First-principles data

Calculations on YbPdCu4 (F-43m) with r²SCAN (remark: doubtful) yield a density of states within about 0.4 eV of the Fermi energy of 2.220 states/eV per atom.
Calculations on In substituting for Tl in YbPdTl (P31m) (1 in 9) with PBEsol yield a density of states within about 0.4 eV of the Fermi energy of 3.850 states/eV per atom.
Calculations on V_Sr[0] (9-fold site) in Sr2Ir2InSi (P4mm) (supercell of 24 atoms) with rev-vdW-DF2 yield a density of states within about 0.4 eV of the Fermi energy of 0.403 states/eV per atom.
Calculations on Al_Si[0] in LaAl2Si2 (P-3m1) (supercell of 45 atoms) with MS1 yield a density of states within about 0.4 eV of the Fermi energy of 0.319 states/eV per atom.
Calculations on V_Fe[0] (11-fold site) in FeNiB (Pmma) (supercell of 36 atoms) with PBEsol yield a density of states within about 0.4 eV of the Fermi energy of 0.817 states/eV per atom, an electron spin polarization in an energy window around EF of -41.32 %, a M_tot per cell of 23.11 μ_B and a largest on-site spin moment of 2.200 μ_B.
Calculations on MnAl3 (I4/mmm) with PBEsol (remark: doubtful: the average over energy may be far from the value at the Fermi level itself, and can even change the other way) yield a density of states within about 0.4 eV of the Fermi energy of 0.421 states/eV per atom and an electron spin polarization in an energy window around EF of -6.24 %.
Calculations on C_i[0] in Ti2GaC (R-3m) (supercell of 64 atoms) with r²SCAN+SOC yield a density of states within about 0.4 eV of the Fermi energy of 0.371 states/eV per atom.
With HSE06, we obtain for YIrAsO (P4/nmm) a density of states within about 0.4 eV of the Fermi energy of 0.237 states/eV per atom.
With HSE06, we obtain for V_Mn[0] in CaMnNiP2 (I-4m2) (supercell of 25 atoms) a density of states within about 0.4 eV of the Fermi energy of 0.286 states/eV per atom.
Calculations on V_La[0] in LaAg3Zn2 (P6/mmm) (supercell of 36 atoms) with LDA yield a density of states within about 0.4 eV of the Fermi energy of 0.522 states/eV per atom.
Calculations on V substituting for Mo in TiWMo2Co12 (P-6m2) (1 in 6) with HISS yield a density of states within about 0.4 eV of the Fermi energy of 0.322 states/eV per atom.
With rev-vdW-DF2, we obtain for Pt3TeSe5 (Cm) a density of states within about 0.4 eV of the Fermi energy of 0.315 states/eV per atom.
With HISS+SOC, we obtain for La4PtCu3 (Pmm2) a density of states within about 0.4 eV of the Fermi energy of 0.692 states/eV per atom.
With HSE06, we obtain for RhPtPd4 (C2/m) a density of states within about 0.4 eV of the Fermi energy of 1.247 states/eV per atom.
With PBEsol, we obtain for Zr_i[0] in Zr2CoAl8 (P4/mmm) (supercell of 33 atoms) a density of states within about 0.4 eV of the Fermi energy of 0.418 states/eV per atom.
With r²SCAN-L, we obtain for ScNi4As2 (P4_2/mnm) a density of states within about 0.4 eV of the Fermi energy of 0.744 states/eV per atom.
With optB88-vdW, we obtain for Ca4Cu (Cc) a density of states within about 0.4 eV of the Fermi energy of 0.948 states/eV per atom.
Calculations on Sc_Sn[0] in Sc3SnCN (P-3m1) (supercell of 36 atoms) with r²SCAN (remark: doubtful: the average over energy may be far from the value at the Fermi level itself, and can even change the other way) yield a density of states within about 0.4 eV of the Fermi energy of 0.389 states/eV per atom.
With r²SCAN, we obtain for V_Ag[0] (next to 9 Ag and 3 Cu) in Ag4Cu3 (R-3m) (supercell of 28 atoms) a density of states within about 0.4 eV of the Fermi energy of 0.274 states/eV per atom.
With HSEsol, we obtain for B_N in Y4CNSe2 (P2/m) (1/4 substitution) a density of states within about 0.4 eV of the Fermi energy of 0.145 states/eV per atom.
Calculations on Au substituting for Pd in BaPdRhGe2 (I-4m2) (1 in 5) with HSE12s yield a density of states within about 0.4 eV of the Fermi energy of 0.531 states/eV per atom.
With HSEsol, we obtain for O_i[0] in V2W3N5 (Cm) (supercell of 30 atoms) a density of states within about 0.4 eV of the Fermi energy of 0.345 states/eV per atom.
With PBEsol, we obtain for Se_O (4-fold site) in IrNi2AgO6 (R3) (1/24 substitution) a density of states within about 0.4 eV of the Fermi energy of 0.632 states/eV per atom, an electron spin polarization in an energy window around EF of -10.63 %, a M_tot per cell of 5.096 μ_B and a largest on-site spin moment of 1.157 μ_B.
Calculations on Ta3Mo2Rh (P4/mmm) with LDA yield a density of states within about 0.4 eV of the Fermi energy of 0.655 states/eV per atom.
With PBEsol, we obtain for V_Al[0] (next to 8 Al, 3 Ti and 1 W) in TiWAl6 (C2/m) (supercell of 24 atoms) a density of states within about 0.4 eV of the Fermi energy of 0.409 states/eV per atom.
With HSE06, we obtain for V_Te[0] in Y2Ni2Te (P-6m2) (supercell of 35 atoms) a density of states within about 0.4 eV of the Fermi energy of 0.658 states/eV per atom.
With r²SCAN+SOC, we obtain for Zr_Hf[0] (13-fold site) in ordered Hf1.5Zr0.5Rh (P4/mmm) (supercell of 24 atoms) a density of states within about 0.4 eV of the Fermi energy of 0.795 states/eV per atom.
Calculations on Ge substituting for C in Ti3AlC2 (P63/mmc) (1 in 16) with optB88-vdW yield a density of states within about 0.4 eV of the Fermi energy of 0.357 states/eV per atom.
Calculations on Ag2CuSnS4 (I-4) with HSE06 yield a density of states within about 0.4 eV of the Fermi energy of 0.505 states/eV per atom.
With r²SCAN, we obtain for U2Cu2As3O (P4/nmm) a density of states within about 0.4 eV of the Fermi energy of 0.581 states/eV per atom, an electron spin polarization in an energy window around EF of 81.07 % and a largest on-site spin moment of 2.262 μ_B.
Calculations on Bi_Mg[0] in Mg4Bi3 (I-43d) (supercell of 28 atoms) with HSE12 yield a density of states within about 0.4 eV of the Fermi energy of 0.405 states/eV per atom.
With vdW-DF3-opt1, we obtain for Sr4Ag (Fmmm) a density of states within about 0.4 eV of the Fermi energy of 1.097 states/eV per atom.